Simulation summary

O-site N in amorphous In-Ga mixed oxide ([In]:[Ga] = 1:5), O site originally coordinated by three Ga atoms at 1.84, 1.90 and 1.98 Å by HSE06 (relaxed in HSE06) (remark: a learned potential made the glass; not checked against measurements, and a related check on crystals missed; one site in one model; includes a lasting rearrangement of the glass) → ΔE_rxn of O vacancy filling (½N2 reference, charge +2 → -1, EF = EC, negative when favored) 0.01 eV
N on O's site in amorphous Ga-Zn oxide (Ga:Zn = 2:1), mean over sites by hybrid DFT (HSE06) (remark: a learned potential made the glass; not checked against measurements, and a related check on crystals missed) → ΔE_rxn of O vacancy filling (½N2 reference, charge 0 → -1, EF = EC, negative when favored) -0.66 eV, ΔE_rxn of O vacancy filling (½N2 reference, charge +2 → -1, EF = EC, negative when favored) -1.64 eV
O-site N in amorphous Ga-Zn mixed oxide ([Ga]:[Zn] = 1:1), O site, first shell in the undefected cell: 2 Ga at 1.85, 1.89 Å + 2 Zn at 2.12, 2.25 Å by DD-PBE0 (remark: a learned potential made the glass; not checked against measurements, and a related check on crystals missed; one site in one model) → ΔE_rxn of O vacancy filling (½N2 reference, charge 0 → -1, EF = EC, negative when favored) -1.13 eV, ΔE_rxn of O vacancy filling (½N2 reference, charge +2 → -1, EF = EC, negative when favored) -3.22 eV
Cl_O defect in a-In-Ga-Zn-O with a cation ratio of In:Ga:Zn = 5:1:3, where the host O had one 1.99 Å bond to Zn and two bonds to In of 2.05 and 2.09 Å by HSE06 (relaxed in HSE06) (remark: a learned potential made the glass; not checked against measurements; one site in one model; includes a lasting rearrangement of the glass) → ΔE_rxn of O vacancy filling (½Cl2 reference, charge 0 → +1, EF = EC, negative when favored) -2.06 eV, ΔE_rxn of O vacancy filling (½Cl2 reference, charge +2 → +1, EF = EC, negative when favored) -2.14 eV
O-site N in amorphous Ga-Zn mixed oxide ([Ga]:[Zn] = 1:2), where the host O had one 1.77 Å bond to Ga and two bonds to Zn of 1.90 and 1.96 Å by HSE06 (relaxed in HSE06) (remark: a learned potential made the glass; not checked against measurements, and a related check on crystals missed; one site in one model) → ΔE_rxn of O vacancy filling (½N2 reference, charge 0 → -1, EF = EC, negative when favored) 0.52 eV, ΔE_rxn of O vacancy filling (½N2 reference, charge +2 → -1, EF = EC, negative when favored) -1.07 eV